Calculated properties

With DFT (PBEsol), we obtain for Ca-substituted wurtzite ZnO (25% cation-site substitution) ((0001) film at -2% biaxial strain, one quasi-random Zn36Ca12O48 cell, lowest unconstrained path found for polarization reversal in 48 formula units) (remark: not checked against measurements) a ferroelectric switching barrier of 44.5 meV per formula unit.

With r²SCAN with half a core hole, we obtain for a hydroxyl's O at interstitial H (charge +1) in a-InGaZnO (In:Ga:Zn = 1:4:1) (remark: such values missed their lab check; a learned potential made the glass; some sites include a lasting rearrangement of the glass) a mean O K-edge absorption threshold energy over the 6 sites coordinated to 1 In and 1 Ga (defined at 0.25 Mb, 1 eV broadening, energy axis calibrated on the measured ZnO peak) of 533.77 eV, a mean O K-edge absorption threshold energy over the 3 sites coordinated to 1 In and 2 Ga (defined at 0.25 Mb, 1 eV broadening, energy axis calibrated on the measured ZnO peak) of 533.94 eV, a 4-site average of the K-shell photoabsorption threshold E_th of O in a coordination environment of 1 In, 1 Ga and 1 Zn (0.25 Mb crossing, 1 eV smearing, calibrated to the experimental ZnO peak position) of 533.97 eV, an O K-edge NEXAFS centroid position (528 to 548 eV, broadened by 1 eV, energy axis calibrated on the experimental ZnO peak, mean of 32 absorbing sites) of 540.26 eV, a lowest O K-edge XAS centroid among 32 sites (528–548 eV window, 1 eV broadening, aligned to the experimental peak of ZnO) of 539.45 eV and an O K-edge absorption centroid (528–548 eV, 1 eV broadening, calibrated to the measured ZnO peak, maximum over 32 sites) of 540.79 eV.

Calculations on Ti at the Σ19 (331)[1-10] symmetric tilt CSL boundary in fcc Al (substituting for Al, 1.15 solute atoms per nm²) with DFT (r2SCAN) yield a d_min(Ti-Al) of 2.75 Å and a Δδ_n (normal expansion, relative to clean GB) of 0.03 Å.

Calculations on an O atom (bonded to 2 Ga and 1 Zn; 2.54 Å from the defect) at an O vacancy holding one H (charge -1; as H on metal; the missing O was bonded to 2 Ga and 1 Zn; nearest metals Ga at 1.6 Å, Ga at 1.6 Å, Zn at 2.3 Å, Ga at 2.9 Å and Ga at 3.1 Å) in a-Ga-Zn-O (cation ratio Ga:Zn = 5:1) with DFT (r2SCAN) (remark: not checked against measurements; a learned potential made the glass; metals trap two of the electrons; without the cell's charged background, about 0.2 eV higher per unit of positive charge; with the core hole its sign may differ) yield an initial-state O 1s binding energy relative to the average for oxygen in the defect-free film of -0.43 eV and an initial-state O 1s core-level shift (CLS) from the same atom's binding energy in the pristine structure of -0.42 eV.

With hybrid DFT (HSE06), we obtain for a N substitutional paired with a C substitutional in α-Ge (in its lowest form at each charge) a relaxation volume in charge state -1 with the Fermi level at the valence band maximum of -37.9 Å^3, a charge-state -1 relaxation volume, Fermi level pinned to the conduction band edge of -46.1 Å^3, a gradient of formation energy against tensile biaxial strain, (001) plane, charge -1, p-type limit (E_F at VBM) of 223 meV/%, a minimum ∂E_form/∂ε over orientations, uniaxial tension along [110] with lateral relaxation, charge state -1, Fermi level at E_v of 18 meV/% and a max. dE_f/dε over orientations (uniaxial stress ∥ [110], tensile ε > 0, q = -1, E_F = E_VBM) of 200 meV/%.

With rev-vdW-DF2, we obtain for CH3CHCH3 adsorbed on Al/Cu-terminated θ-CuAl2(101) a Bader net charge Q_ads of -0.66 e, an adsorbate-induced work function change, one adsorbate per 1.41 nm² of -0.14 eV and a highest-frequency harmonic mode of the adsorbate of 2979 1/cm.

With DFT (r2SCAN), we obtain for a Hf-for-Y substitution paired with a F-for-O substitution in cubic Y2O3 in Ia-3 (in its lowest form at each charge) (remark: the supercell may bias an open shell's anisotropy; not checked against measurements) a lowest principal value of the force dipole tensor at defect charge q = -1, Fermi level at the top of the valence band (positive when it dilates the crystal) of -0.8 eV, an intermediate principal value of the elastic dipole tensor (positive = expansive) for charge state -1, Fermi level at the VBM of 2.1 eV and a highest principal component of the elastic dipole tensor, P_max (charge state -1, Fermi level at the valence band maximum, positive for expansion of the host) of 6.5 eV.

Calculations on the etch step *RuO + *F → RuOF(g) (the Ru is an adatom, and takes F from the terrace) on Ru(10-10) with 1.1 F per nm² on its terrace (0.92 nm² cell) with rev-vdW-DF2//r²SCAN+rVV10 (remark: not checked against measurements; its electronic state is in doubt; r2SCAN+rVV10's magnetism here may be an artefact; the product is barely a minimum) yield a reaction energy to the adsorbed products, before desorption of 0.45 eV.

Calculations on interstitial Ag in tetragonal GaAlSb2 in P-4m2 (an ordered alloy, with the pure elements as reservoirs) with hybrid DFT (HSE06) (remark: a lower state may be missing; not checked against measurements) yield a formation energy for E_F in the middle of the band gap of 1.26 eV, a favoured charge state with the Fermi energy at the middle of the band gap of 1 e and a formation energy at the VBM for charge state +1 of 0.71 eV.

Calculations on an In atom (with a share of the trapped electrons; neighbours O at 2.06, 2.12, 2.18 and 2.38 Å; nearest metal In at 2.71 Å; 3.91 Å from the defect) at interstitial H (charge -1; as a hydroxyl; nearest metals In at 2.4 Å, Ga at 2.6 Å, In at 2.6 Å, In at 2.7 Å and In at 2.8 Å) in a-In-Ga-O (cation ratio In:Ga = 3:1) with HSE06 ΔSCF on r²SCAN geometries (remark: not checked against measurements; a learned potential made the glass; it may ionize in a larger cell; metals trap two of the electrons, and in HSE06 such forms are almost never as stable as charge +1; without the cell's charged background, about 0.2 eV higher per unit of positive charge) yield an E_B(In 3d) − ⟨E_B(In 3d, defect-free film)⟩ of -0.96 eV.

Calculations on bulk ZnSe (F-43m) in which I substitutes for 6.25% of the Se (N_I = 1.4×10²¹ cm⁻³) (periodic array of neutral dopants, at the undoped r2SCAN lattice, no spin-orbit coupling) with LAK on r²SCAN geometries (remark: not checked against measurements; the sampled k-points may miss some valleys) yield an E_F − E_C (undoped host with the same number of electrons in jellium) of 1.235 eV.

Calculations on the tetragonal (P42/nmc) phase of Hf0.25Zr0.75O2 doped with Ga on 6.25% of cation sites, with 1.56% of the O sites vacant for charge compensation (stress-free, one quasi-random Zr23Hf7Ga2O63 cell) with HSE06 on r²SCAN+rVV10 geometries (remark: the same calculation in r2SCAN+rVV10 missed its lab check) yield an E − E_Pca2_1 of 7.7 meV per formula unit.

Calculations on interstitial H in cubic Sc2O3 in Ia-3 (charge -1, C3 symmetry, local vibrational mode: the highest of 2, 2-fold degenerate) with DFT (r2SCAN) yield a harm. freq. of 1249 1/cm, a harmonic vibrational frequency (80-site supercell, single k-point) of 1275 1/cm and a harmonic wavenumber with deuterium substituted for the hydrogen atom of the defect of 900 1/cm.

Calculations on the band of the bend of CH bonded to two C and three Mo (mixed with the bend of CH bonded to two C and two Mo; bend of CH bonded to two C, Mo and Pt; the highest in wavenumber of 4 such; 4 modes per cell) at the reacting site after the step Pt(MeCp)Me3 → Pt(MeCp)Me2* + Me* on bare Mo(110) (1.1 nm² cell) with r²SCAN+rVV10 (remark: not checked against measurements; other bonds also changed, which the equation doesn't show; the product may have lower forms) yield an absolute IR intensity A per cell (E-field perpendicular to the surface) of 0.2 km/mol.

Calculations on cubic zinc-blende GaN with 12.5% of the cations substituted by Be and 12.5% by Ge (stress-free, one quasi-random Ga36Be6Ge6N48 cell) with r²SCAN+rVV10 yield a CN_eff(Ga) of 4.0, an average bond length l_av of Ga of 1.937 Å, a CN_eff(Ge) of 4.0, an average bond length l_av of Ge of 1.872 Å, a CN_eff(Be) of 3.9 and an average bond length l_av of Be of 1.804 Å.

With DFT (r2SCAN), we obtain for H at an interstitial site in amorphous In-Sc oxide (In:Sc = 5:1 at. ratio) (mean over sites) (remark: a learned potential made the glass; not checked against measurements; only 4 of 12 sites gave a value; in r2SCAN it would probably ionise first at most sites) a smallest single-jump barrier for metal-bonded H to form a hydroxyl group, charge state -1 of 1.02 eV.

With DFT (r2SCAN), we obtain for a Zn atom (bonded to 4 O; 2.93 Å from the defect) at an O vacancy holding one H (charge -1; as H on metal; the missing O was bonded to 2 Ga and 1 Zn; nearest metals Ga at 1.2 Å, Ga at 1.7 Å, Zn at 2.7 Å, Ga at 3.5 Å and Zn at 3.6 Å) in a-Ga-Zn-O (cation ratio Ga:Zn = 1:1) (remark: not checked against measurements; a learned potential made the glass; metals trap two of the electrons; without the cell's charged background, about 0.2 eV higher per unit of positive charge; with the core hole its sign may differ) an initial-state Zn 1s binding energy relative to the average for zinc in the defect-free film of -0.32 eV and an initial-state Zn 1s core-level shift (CLS) from the same atom's binding energy in the pristine structure of -0.14 eV.

With PW6B95-D3(BJ)//ωB97X-D3(BJ), we obtain for the gas-phase protolysis SnCl2 + HI → SnClI + HCl (remark: the same calculation in ωB97M-V missed its lab check on activation energies; the saddle lies below the separated products) a Δ‡H at 298 K (singlet PES, referenced to separated reactants) of -16.0 kJ mol⁻¹.

With harmonic transition-state theory on r²SCAN+rVV10//rev-vdW-DF2, we obtain for the reaction Rh(cyclo[CCH2CH2CHCHCH2CH2CH])* → Rh* + cyclo[CCH2CH2CHCHCH2CH2CH]* on Rh(211) precovered with 15.0 O per nm² (1.07 nm² cell) (remark: the same calculation in rev-vdW-DF2 missed its lab check on clean surfaces' barriers; the surface itself rearranges; the search may have missed a lower arrangement of the layer; a lower path may have been missed; only an estimate, as no saddle converged; the slab's lower magnetic state isn't used) a 200 °C forward rate constant, log10(k/s⁻¹) of -4.2, a 300 °C forward rate constant, log10(k/s⁻¹) of -1.1 and a 400 °C forward rate constant, log10(k/s⁻¹) of 1.1.

With r²SCAN+rVV10 on rev-vdW-DF2 geometries, we obtain for an ordered monolayer of the phosphonic acid C12H27O3P (R-PO(OH)2 → RPO3H* + H*, R = dodecyl, H* on a surface anion) on bare β-Ga2O3(010) (4.37 molecules per nm², 3 per cell) (remark: not checked against measurements; the uncoated surface has a lower, rebuilt form; protons moved, so the layer isn't quite the equation's product) a ΔE_rxn per molecule (vs uncoated surface + gas, negative if favourable) of -4.49 eV.

Calculations on F diffusion along the coincidence interface of Rh(111) with β-Si3N4(0001) (matched at 25:3 surface cells, rotated by 30°, Si3N4 strained by 2% and 2%) with DFT (PBEsol) (remark: the same calculation in r2SCAN missed its lab check; an idealized interface; metastable, as the host can rebuild around the defect) yield a segregation energy from the energetically most favorable site in bulk rhodium (negative if exothermic) of -3.17 eV.

Calculations on thermal ALD of MoSi2 on Si-terminated hexagonal MoSi2(10-11) from Mo(C6H6)2, then SiH3CH3 (doses: 10 Pa for 2 s then 100 Pa for 10 s, with 5 s purges) with a mean-field microkinetic model on rev-vdW-DF2 (worse than guessing on published processes) (remark: this model missed its lab check; the model has no sink for the precursor's carbon, so any that stays limits growth; no growth of MoSi2, with solid SiC favoured; that may be false, as this functional puts deposition too far uphill) yield a net Mo loading per cycle at T = 400 °C of 0.00 atoms/nm² and a net Si loading per cycle at T = 400 °C of 0.00 atoms/nm².

With optB88-vdW//rev-vdW-DF2, we obtain for Al(iPr-amd)I2 adsorbed on Al/Cu-terminated η2-CuAl(001) (axes b < c < a) (iPr-amd: N,N'-diisopropylacetamidinate) (remark: the same calculation in rev-vdW-DF2 missed its lab check on binding energies; some starts fell apart, so it may be short-lived) a ΔG_ads (harmonic approximation, 200 °C, 10 Pa) of -0.56 eV, a ΔG_ads (harmonic approximation, 300 °C, 10 Pa) of -0.23 eV and a ΔG_ads (harmonic approximation, 400 °C, 10 Pa) of 0.09 eV.

With RPBE//rev-vdW-DF2, we obtain for SiH3N(CH3)2* → N(CH3)2* + SiH3* on Si-terminated NbSi2(10-12) with 3.9 CH3O nm⁻² preadsorbed (1.53 nm² cell) (remark: only an estimate, as no saddle converged; further bonds break past the saddle) a transition-state energy referenced to the vapor-phase reactant of 0.31 eV and a change in transition-state energy from the clean surface, with both energies relative to the gas of 0.52 eV.

Calculations on interstitial H near the SiO2/Ge(001) interface (2.4 Å into the amorphous SiO2 from interface 2, bonded to 1 O at charge +1, bonded to 1 H at charge -1) with HISS (remark: one site in one model; the defect moves or rebonds away from this site; its depth differs with its charge; the same calculation in HSE06 missed its lab check) yield an effective correlation energy U_eff at charge state 0 of -1.05 eV.

With r²SCAN+rVV10, we obtain for one triplet O2 molecule in glassy TiSi2O6 (at one cell's bottleneck, in a ring of 3 Ti, 4 Si and 7 O atoms, centred 1.98 Å from the nearest atom of the undisturbed glass, closest contact O to O 2.39 Å, at the transition state) (remark: a learned potential made the glass; the search can miss sites where the gas takes an electron or reacts) a net charge of the molecule from Bader analysis of -0.02 e, a molecular spin moment ratio μ_mol/μ_free of 0.98, a molecular bond length d of 1.224 Å, a maximum host-atom displacement of 0.42 Å and a distortion energy of the glass matrix of 0.32 eV.

With HISS, we obtain for V_O + 2 H near the a-HfO2/a-SiO2 interface (5.5 Å into the amorphous SiO2 from interface 1) (remark: one site in one model; a metastable level in HSE06; the passivant doesn't stay bonded at the defect; its depth differs with its charge; the same calculation in HSE06 missed its lab check) an E(+4/+3) − E_V, with E_V of amorphous HfO2 of 2.80 eV and an E(+2/+1) − E_V, with E_V of amorphous HfO2 of 5.59 eV.

Calculations on an O atom (bonded to 2 In and 2 Zn; 3.29 Å from the defect) at an O vacancy with one H 2.6 Å away (charge -1; as H on metal; the missing O was bonded to 2 In and 2 Zn; the metals nearest to the vacant site are Zn at 1.6 Å, In at 1.9 Å, In at 2.1 Å, Zn at 2.5 Å and Zn at 3.5 Å) in amorphous In-Ga-Zn oxide (In:Ga:Zn = 2:1:1) with LAK on r²SCAN geometries (remark: such values missed their lab check; a learned potential made the glass; metals trap two of the electrons, and in HSE06 such forms are almost never as stable as charge +1) yield a C_Q (e²qQ/h) of ¹⁷O of 1.32 MHz.

With DD-r²SCAN, we obtain for interstitial H paired with a Ti-for-Si substitution in β-Si3N4 (net spin 1 μB at charge 0 and 0 μB at charge -1, in a metastable form at charge -1) (remark: a lower electronic state was found; such barriers missed their lab check, and real ones can be far lower) a ΔE_b for electron capture, q = 0 (classical, from potential energy curves along the configuration coordinate) of 0.06 eV and an E_b (Marcus), electron capture, q = 0 of 0.01 eV.

Calculations on a Se-for-Si substitution in zincblende SiGe (an ordered alloy, charge +1, spin 1/2, about Td symmetry, nucleus: Ge with 3 Si at 2.38 to 2.39 Å and 1 Se at 2.60 Å, with the most spin, mean of 4 alike) with hybrid DFT (HSE06) (remark: the isotropic part lacks core polarization) yield a ⁷³Ge isotropic HF parameter a of -13.8 MHz and a ⁷³Ge axial hyperfine parameter b (defined by A∥ = a + 2b) of -6.32 MHz.

With B2GP-PLYP-D3(BJ)//ωB97X-D3(BJ), we obtain for the gas-phase dissociative electron attachment e⁻ + Fe(acac)3 → Fe(acac)2⁻ + acac (acac: acetylacetonato) (remark: not checked against measurements) a thermochemical onset at 0 K of 2.29 eV.

With hybrid DFT (HSE06), we obtain for Si-doped wurtzite Zn0.67Mg0.33O with Si on 4.17% of cation sites and charge-compensating vacancies on 4.17% of cation sites (stress-free, one quasi-random Zn28Mg16Si2O48 cell, single domain) (remark: the same calculation in r2SCAN+rVV10 missed its lab check) a d33 of 13.5 pm/V, a d31 of -5.7 pm/V, a d15 of -8.6 pm/V and a d33,f of a substrate-clamped film along the c axis of 7.80 pm/V.